Simulation summary

- TaSiC2 in P3m1, No. 156, substitutional aluminum on the silicon site (site 2 of 3), substitution level 1/12: PBE (remark: doubtful) density of states within about 0.4 eV of the Fermi level 0.229 states/eV per atom
- In3Ga3P5Sb in Pm, No. 6: HSE03 computed band gap 0.60 eV
- NbAs in I41md, No. 109, substitutional titanium on the niobium site, substitution level 1/18: PBEsol substitution energy -0.33 eV
- marcasite-type CrSb2, substitutional silicon on the antimony site, substitution level 1/16: PBE (remark: not the ground state) density of states within about 0.4 eV of the Fermi level 0.493 states/eV per atom, spin polarisation near the Fermi level -10.90 %, net spin moment of the cell 22.81 μB, largest spin moment on one atom 2.909 μB